| compound | case | method | remark | result |
|---|---|---|---|---|
| gaseous Ni(CO)3(thf) | name: tricarbonyl(tetrahydrofuran)nickel | G0W0@ωB97X-D3(BJ)//ωB97X-D3(BJ) | not checked against measurements | E$_{B}$ of occupied level 19 (numbered from the HOMO, degenerate levels grouped) 20.6 eV; E$_{B}$ of occupied level 20 (numbered from the HOMO, degenerate levels grouped) 24.3 eV; E$_{B}$ of occupied level 21 (numbered from the HOMO, degenerate levels grouped) 25.4 eV; E$_{B}$ of occupied level 22 (numbered from the HOMO, degenerate levels grouped) 32.6 eV; E$_{B}$ of occupied level 23 (numbered from the HOMO, degenerate levels grouped) 34.4 eV |
| gaseous RhOBr | name: bromooxorhodium | G0W0@ωB97X-D3(BJ)//ωB97X-D3(BJ) | not checked against measurements | E$_{B}$ of occupied level 19 (numbered from the HOMO, degenerate levels grouped) 30.3 eV |
| gaseous Fe(CO)3(SMe2) | name: tricarbonyl(dimethyl sulfide)iron | G0W0@ωB97X-D3(BJ)//ωB97X-D3(BJ) | not checked against measurements; a ground state's spin is unsure | E$_{B}$ of occupied level 19 (numbered from the HOMO, degenerate levels grouped) 15.6 eV; E$_{B}$ of occupied level 20 (numbered from the HOMO, degenerate levels grouped) 16.2 eV; E$_{B}$ of occupied level 21 (numbered from the HOMO, degenerate levels grouped) 16.3 eV; E$_{B}$ of occupied level 22 (numbered from the HOMO, degenerate levels grouped) 18.1 eV; E$_{B}$ of occupied level 23 (numbered from the HOMO, degenerate levels grouped) 18.5 eV; E$_{B}$ of occupied level 24 (numbered from the HOMO, degenerate levels grouped) 20.7 eV |
| gaseous In(MeCp)Me | name: methyl(methylcyclopentadienyl)indium | G0W0@ωB97X-D3(BJ)//ωB97X-D3(BJ) | not checked against measurements | E$_{B}$ of occupied level 19 (numbered from the HOMO, degenerate levels grouped) 21.7 eV; E$_{B}$ of occupied level 20 (numbered from the HOMO, degenerate levels grouped) 21.9 eV; E$_{B}$ of occupied level 21 (numbered from the HOMO, degenerate levels grouped) 23.6 eV; E$_{B}$ of occupied level 22 (numbered from the HOMO, degenerate levels grouped) 23.6 eV; E$_{B}$ of occupied level 23 (numbered from the HOMO, degenerate levels grouped) 23.8 eV; E$_{B}$ of occupied level 24 (numbered from the HOMO, degenerate levels grouped) 23.8 eV |
| gaseous Mo(iPrCp)H | name: hydrido(isopropylcyclopentadienyl)molybdenum | G0W0@ωB97X-D3(BJ)//ωB97X-D3(BJ) | not checked against measurements; a ground state's spin is unsure | E$_{B}$ of occupied level 19 (numbered from the HOMO, degenerate levels grouped) 15.7 eV; E$_{B}$ of occupied level 20 (numbered from the HOMO, degenerate levels grouped) 17.0 eV; E$_{B}$ of occupied level 21 (numbered from the HOMO, degenerate levels grouped) 17.9 eV; E$_{B}$ of occupied level 22 (numbered from the HOMO, degenerate levels grouped) 18.3 eV; E$_{B}$ of occupied level 23 (numbered from the HOMO, degenerate levels grouped) 19.9 eV; E$_{B}$ of occupied level 24 (numbered from the HOMO, degenerate levels grouped) 22.6 eV |